Simulation summary

When CsMnCl3 in R3m is calculated with B3LYP, the maximum site-projected spin moment is 4.482 Bohr magnetons.
We ran LDA on ordered InSe0.5S0.5 in P-1 and found that its electron effective mass is 0.24 m0.
We ran PET-MAD-S 1.6 (machine-learned potential) on ordered Zn0.4Hg0.6Se0.2Te0.8 in Imm2 (remark: without LO-TO splitting) and found that its top zone-centre optical mode is 183 1/cm.
We ran PBEsol on ordered Ge1.5Si1.5N4 in C2 (under uniaxial strain of -4.5% in the [001] direction) and found that its volume is 10 Å3/atom.
When Ge4N4OS in Cm (+2% uniaxial strain along [010], other dimensions held) is calculated with LDA, the strain-induced change in total energy is 2.942 meV atom⁻¹ and the axial stress under uniaxial loading (tensile positive) is 3.612 GPa.
We ran LDA on Ni (nickel) in Fd-3m (remark: doubtful) and found that its electronic DOS in a window of about ±0.2 eV centered on the Fermi energy is 2.039 states/eV per atom.
We ran MACE-MPA-0 (machine-learned potential) on ordered Sc0.5In0.5N in R-3m (biaxial ε∥ = +1%, (10-10) plane) and found that its strain-induced change in total energy is 2.243 meV atom⁻¹ and its half-trace of the in-plane stress tensor (compression negative) is 2.883 GPa.
We ran PBE0 on pre-perovskite PbTiO3 in I4/m and found that its calculated E_gap is 4.4 eV.